First-principles data

[hybrid DFT (HSE06)] Ca4N2ClI [R-3m], -2.4% isotropic strain within the (11-20) plane: theoretical energy band gap = 3.20 eV
[DFT-PBEsol] SiGeO4 [I-4m2]: theoretical energy band gap = 3.42 eV
[GFN1-xTB (tight binding)] Ti3SnO8 [C222]: theoretical energy band gap = 1.75 eV
[r²SCAN+SOC] SrH2PbO2BrCl [Cm], uniaxial [100] strain of +3%: theoretical energy band gap = 3.32 eV